First-principles data

| Crystal | Case | Method | Remark | Result |
|---|---|---|---|---|
| hydroxylated α-Al2O3(1-102) surface with 4.1 terminal and 4.1 bridging OH groups per nm² | band of the O-H stretch of OH bonded to Al (4 modes per cell) at the reacting site before the step O-H* + HfCl4 → O-HfCl3* + HCl, slab model with a cell area of 1.2 nm² | rev-vdW-DF2 | - | mean length of the stretching bonds 0.969 Å |
| the gas-phase dissociative ionization e⁻ + Sc(allyl)3 → Sc(allyl)2 + allyl⁺ + 2 e⁻ | - | ωB97M-V//ωB97X-D3(BJ) | not checked against measurements | thermochemical threshold energy at 0 K 10.99 eV |
| a regular Si-Si bond near the interface of SiO2 on Si(001) (model 3) | 1.6 Å into the Si from interface 1, total charge 0, reaction: Si-Si + HCl → Si-Cl + H-Si | HISS | one path at one site in one model; more than one step, with one saddle converged; not checked against measurements | forward barrier 1.65 eV; reverse barrier 1.16 eV |
| a free-standing (-111) film of 6 cation layers cut from monoclinic (P21/c) Hf0.5Zr0.5O2 | Hf and Zr in alternate planes, bare, doped with 1 Ba for Hf and 1 O vacancy per 44 Å² cell, dopants in the second cation layer | r2SCAN+rVV10 | this method missed its lab check | segregation energy from the film's middle (negative if favorable) -0.345 eV per Ba |